First-principles data

Within ωB97M-V with measured sublimation enthalpies, the reaction Rh(acac)3(g) + 9 (CH3)2NNH2(g) → Rh(s) + 9 CH3NCH2(g) + 9 HCN(g) + 6 CO(g) + 39/2 H2(g) (acac: acetylacetonate) (remark: this method missed its lab check) is found to have an enthalpy of reaction at 298 K of 18.35 eV.

Within PBEsol ΔSCF on r²SCAN+rVV10 geometries, an N atom (in C2H6N; bonded to 2 C, and to Ti of the surface) of reacted Ta(NMe2)5 (split into C8H24N4Ta (on Si and Ti) and C2H6N (on Ti)) on pristine (001) facet of C54-type TiSi<sub>2</sub> (θ = 0.64 nm⁻²) (remark: not checked against measurements; the thin slab distorts; the surface is metastable, as it has a lower form; other products may be lower) is found to have a N 1s binding energy shift relative to the average over inequivalent N atoms bonded to 2 C and Ta in gas-phase Ta(NMe2)5, with the work function of the adsorbate-free surface added of -1.34 eV.

Within HISS + transition-state theory with r²SCAN prefactors, interstitial H in amorphous In-Ga-O with an In/Ga atomic ratio of 1/2 (180-atom cell, configuration 8) (remark: a learned potential made the glass; the activation energy is too high, to judge by measurements; the highest saddle's energy is only estimated) is found to have a log₁₀(D / cm² s⁻¹) in charge state +1 at 100 °C of -27.0, a log₁₀(D / cm² s⁻¹) in charge state +1 at 200 °C of -21.3, a log₁₀(D / cm² s⁻¹) in charge state +1 at 300 °C of -17.6 and a log₁₀(D / cm² s⁻¹) in charge state +1 at 400 °C of -14.9.

Within LAK on r²SCAN geometries, a Zn atom (bonded to 4 O; 2.95 Å from the defect) at interstitial H (charge -1; as a hydroxyl; nearest metals Zn at 2.4 Å, Zn at 2.5 Å, In at 2.6 Å, Zn at 3.0 Å and Ga at 3.4 Å) in InGaZnO<sub>4</sub> in the amorphous phase (remark: such values missed their lab check; a learned potential made the glass; metals trap two of the electrons, and in HSE06 such forms are almost never as stable as charge +1) is found to have a ⁶⁷Zn NQCC (C_Q) of 32.3 MHz.

Within DD-RSH-CAM, a zirconium substitutional on tantalum in B-ditantalum pentoxide [C2/c] (remark: a charge may not be stable; this method missed its lab check on levels) is found to have a zero-phonon line (ZPL) for electron capture at q = 0 of 3.96 eV, a lattice relaxation energy for electron capture by the 0 charge state of 1.79 eV, a mean phonon energy E<sub>ph</sub> for capture of an electron by the 0 charge state of 53 meV, a lower bound on the HR factor for electron capture at charge 0 of 34.0, a classical barrier for electron capture by multiphonon emission at a center of charge 0 of 0.66 eV and a free-to-bound emission peak (radiative electron capture, initial q = 0) of 2.17 eV.

Within DFT-r2SCAN, Si-doped t-HfO<sub>2</sub> (P42/nmc) at 6.25% of cation sites, with dopants filling successive neighbouring cation planes perpendicular to the polar-phase c axis (Hf<sub>30</sub>Si<sub>2</sub>O<sub>64</sub> cell at its equilibrium lattice parameters) (remark: not checked against measurements; the tetragonal cell is distorted, and is tetragonal only on average; the cell is held, and may deform if free) is found to have a mean high-frequency relative permittivity of 4.62.

the gas-phase ion-pair formation e⁻ + GaHEt2 → GaHEt⁺ + C2H5⁻ + e⁻ was studied in CCSD(T)//ωB97X-D3(BJ) (remark: not checked against measurements), where its thermodynamic threshold energy at 0 K equals 9.62 eV.

Within transition-state theory on rev-vdW-DF2//r²SCAN+rVV10, bis(ethylcyclopentadienyl)ruthenium adsorbed on a full inhibitor layer of pivalic acid (bound by tBuCOOH + OH* → C5H9O2* + H2O; 0.7 per nm²) on SiOCH model surface of methylated a-SiO<sub>2</sub> (2.8 Si-CH<sub>3</sub>/nm², 1.4 OH/nm²) (in-plane cell area 1.45 nm²) (remark: not checked against measurements; one patch of a glass that a learned potential made; the slab may have a lower form; with estimated vibrations) is found to have an Arrhenius activation energy for molecular desorption (250 °C) of 0.57 eV, a log10 of the rate coefficient for molecular desorption in s⁻¹ at 150 °C of 11.4 and a log10 of the rate coefficient for molecular desorption in s⁻¹ at 250 °C of 12.7.